Computed values

Compound; Space group; Theory; Result
KCuNpCl6; P-31c, trigonal; r2SCAN+U+rVV10; volume 29 Å³/atom
Ce2SiS5; P21/c, monoclinic; r2SCAN; "electron density of states mass 17 m_e; effective density of conduction states at 300 K 1.7e+21 per cm³; distance to the next conduction band of its spin 0.00 eV; distance to the conduction bottom of the other spin 0.02 eV; hole density of states mass 20 m_e; effective density of valence states at 300 K 2.2e+21 per cm³"
CaTaAsO6; P-31c, trigonal; r2SCAN; mean electron effective mass 0.90 m_e
SnTe5; P2/m, monoclinic; HSE06; computed band gap 0.0 eV
ScTi2NbN4; P2/m, monoclinic; r2SCAN; "nearest neighbours (Ti–N) 2.13 Å; nearest neighbours (Nb–N) 2.20 Å; nearest neighbours (Sc–N) 2.20 Å"
Ti3CoAl3Si2; P-62m, hexagonal; r2SCAN; "resistivity times mean free path along worst axis 25.9 ×10⁻¹⁶ Ω m²; spin polarisation of current -15 %"
Ba2BiAlSe5; Cmc21, orthorhombic; r2SCAN+rVV10; "elastic constant (C11) 84.4 GPa; elastic constant (C12) 26.2 GPa; elastic constant (C13) 32.9 GPa; elastic constant (C22) 57.1 GPa; elastic constant (C23) 31.6 GPa; elastic constant (C33) 53.5 GPa"
Ba2Rh6SnAs; R-3, rhombohedral; r2SCAN; resistivity times mean free path along worst axis 35.6 ×10⁻¹⁶ Ω m²
Rb2MnCr2Se6; C2/m, monoclinic; r2SCAN+rVV10; "energy above hull 6 meV/atom; cohesive energy 3.64 eV/atom; density 4.73 g/cm³"
La3Ag4Si4; Immm, orthorhombic; r2SCAN; "permittivity at 633 nm (ε1) 8.4; permittivity at 633 nm (ε2) 17"
Ni2IrZn8; C2/m, monoclinic; r2SCAN; "electrons per atom (filled shells, Ni 3d) 9.1; band centre from the Fermi level (filled shells, Ni 3d) -1.75 eV; electrons per atom (filled shells, Ir 5d) 8.6; band centre from the Fermi level (filled shells, Ir 5d) -2.71 eV; electrons per atom (filled shells, Zn 3d) 10; band centre from the Fermi level (filled shells, Zn 3d) -7.68 eV"
BaFe(CO3)2; P-1; r2SCAN+U; "hole mass (at 3° from [1−10]) 3.2 m_e; hole mass (at 4° from [11−1]) 20 m_e"
C14H12Br2O2; P-1, triclinic; r2SCAN+rVV10; "electrons per atom (filled shells, C 2p) 2.7; band centre from the valence band top (filled shells, C 2p) -5.01 eV; electrons per atom (filled shells, H 1s) 0.7; band centre from the valence band top (filled shells, H 1s) -5.33 eV; electrons per atom (filled shells, O 2p) 4.5; band centre from the valence band top (filled shells, O 2p) -4.16 eV"
HgPaSnI6; P-31c, trigonal; r2SCAN+rVV10; "nearest neighbours (Pa–I) 3.04 Å; nearest neighbours (Sn–I) 3.15 Å; nearest neighbours (Hg–I) 3.56 Å"
AgMnCrS4; Imma, orthorhombic; r2SCAN; "mean Bader charge (Ag) 0.48 e; mean Bader charge (Mn) 1.36 e; mean Bader charge (Cr) 1.41 e; mean Bader charge (S) -0.81 e"
VRhPtZn; P4mm; r2SCAN; "wavelength (dip in reflectance) 390 nm; reflectance (dip in reflectance) 55 %"